Relaxed structures from a DFT study of the reaction SiH3CH3* → SiH2CH3* + H* on Si-terminated C54-TiSi2(111) precovered with 10.3 Cl per nm²

They can include metastable forms and reference structures, such as a clean host or a free molecule. Learned potentials proposed many of the starting structures, and made any amorphous part.

A slab (Cl14Si48Ti24), relaxed in rev-vdW-DF2 with the first 30 atoms held:
86
Lattice="11.8869 0 0 -3.2621 11.4608 0 0 0 25" pbc="T T F"
Si 0.07 2.651 6
Si 6.014 2.651 6
Si 2.945 6.471 6
Si 8.889 6.471 6
Si -0.123 10.292 6
Si 5.82 10.292 6
Si 3.042 1.896 6.934
Si 8.986 1.896 6.934
Si -0.026 5.716 6.934
Si 5.917 5.716 6.934
Si 2.849 9.536 6.934
Si 8.792 9.536 6.934
Ti 5.072 0.384 7.256
Ti 11.016 0.384 7.256
Ti 2.004 4.204 7.256
Ti 7.947 4.204 7.256
Ti -1.065 8.024 7.256
Ti 4.879 8.024 7.256
Ti -0.968 3.448 8.19
Ti 4.975 3.448 8.19
Ti 1.907 7.269 8.19
Ti 7.85 7.269 8.19
Ti -1.162 11.089 8.19
Ti 4.782 11.089 8.19
Si 1.062 1.936 8.512
Si 7.005 1.936 8.512
Si 3.937 5.757 8.512
Si 9.88 5.757 8.512
Si 0.868 9.577 8.512
Si 6.812 9.577 8.512
Si 3.973 1.213 9.444
Si 9.938 1.199 9.45
Si 0.954 5.024 9.435
Si 6.896 4.988 9.434
Si -2.131 8.831 9.435
Si 3.823 8.857 9.454
Si 2.929 3.475 9.704
Si 8.922 3.462 9.731
Si -0.148 7.244 9.687
Si 5.768 7.263 9.666
Si 2.711 11.103 9.67
Si 8.622 11.086 9.702
Si -0.295 10.297 10.546
Si -0.006 2.672 10.571
Si 6.033 2.704 10.706
Si 2.905 6.548 10.737
Si 8.898 6.508 10.723
Si 5.711 10.326 10.742
Ti 4.874 5.001 11.05
Ti 7.699 8.737 10.952
Ti 1.744 8.843 11.03
Ti -1.027 4.956 11.097
Ti 2.019 1.161 11.219
Ti 8.051 1.229 11.236
Ti 4.823 0.349 11.818
Si 6.792 6.383 11.819
Ti 1.873 4.149 11.931
Ti 7.952 4.132 11.947
Ti -1.146 8.037 11.888
Ti 4.753 8.071 11.876
Ti 10.908 0.357 11.97
Si 4.047 2.793 12.011
Si 0.859 6.527 11.989
Si -2.325 10.206 12.113
Si 3.581 10.408 12.082
Si 10.112 2.737 12.235
Si 0.477 2.319 13.149
Si 0.399 9.603 13.176
Si 6.47 1.402 13.302
Cl 6.819 8.036 13.347
Cl 3.061 0.322 13.535
Si 4.301 5.474 13.486
Si 10.297 5.427 13.552
Si 8.914 0.695 13.696
Cl 3.605 7.542 14.018
Cl 8.445 10.655 14.057
Cl -1.987 7.518 14.163
Cl 2.412 4.667 14.284
Cl 8.245 4.771 14.275
Cl 4.95 10.398 14.72
Cl 0.879 2.002 15.201
Cl 0.989 9.32 15.161
Cl 6.053 1.824 15.296
Cl -0.624 4.955 15.33
Cl 5.352 5.207 15.271
Cl 9.41 1.82 15.373
